{"formula": "TiTaPt2AlCu3", "sg": "#25", "xc": "PET-OMat-S (machine-learned potential)", "mean atomic volume [Å³/atom]": 15}
{"formula": "Ni2TeSe3", "sg": "#166", "xc": "rVV10", "mean atomic volume [Å³/atom]": 21}
{"formula": "Sr2Cu", "sg": "#140", "xc": "r²SCAN+D4+SOC", "remark": "doubtful: it includes the strain energy of another functional's geometry", "formation energy per atom [eV/atom]": 0.1}
{"formula": "(001) CaZnO2 surface", "sg": "#62", "case": "film 16.0 angstroms in thickness", "xc": "HISS", "remark": "doubtful: it includes the strain energy of another functional's geometry", "surface energy σ [J m⁻²]": 1.2}
{"formula": "W2TiSi2C5", "sg": "#156", "case": "neutral Si-site vacancy (site 1 of 2), 40-site supercell", "xc": "PBEsol", "average DOS within approximately ±0.4 eV of the Fermi level [states/eV per atom]": 0.387}
{"formula": "Ag3Cu", "sg": "P4/nmm", "case": "Zn substituting for Ag (site 3 of 3), 1 in 24", "xc": "PBEsol", "average DOS within approximately ±0.4 eV of the Fermi level [states/eV per atom]": 0.291}
{"formula": "IrRh5Al6", "sg": "C2/m", "case": "Ge substituting for Al (next to 2 Ir and 6 Rh), 1 in 18", "xc": "LDA", "remark": "doubtful: it includes the strain energy of another functional's geometry", "substitutional energy [eV]": 1.9}
{"formula": "BeCN2", "sg": "I-42d", "case": "B substituting for Be, 1 in 12", "xc": "HSE06", "computed max. energy gap near E_F [eV]": 4.188, "computed energy of the lowest unoccupied state relative to the highest occupied state [eV]": 0.248, "total spin magnetic moment of the cell [μ_B]": 1, "largest atomic spin magnetic moment [μ_B]": 0.106}
{"formula": "CaNiAsN", "sg": "P4/nmm", "case": "(100) surface, 7.3 Å film", "xc": "rVV10", "average DOS within approximately ±0.2 eV of the Fermi level [states/eV per atom]": 0.517}
{"formula": "IrSn2", "sg": "#225", "case": "Nb atom occupying a Sn lattice site, site fraction 1/16", "xc": "AM05", "average DOS within approximately ±0.4 eV of the Fermi level [states/eV per atom]": 0.412}
{"formula": "Pb3S2I2", "case": "(110) film, about 12 Å thick (on the ordered crystal's own axes), with Ge for the outermost Pb", "xc": "PBEsol", "computed VBM–CBM gap [eV]": 1.7}
{"formula": "InGaSe2", "sg": "P3m1", "case": "sheet, 2 layers", "xc": "LDA", "conduction band minimum below the vacuum level [eV]": 4.9}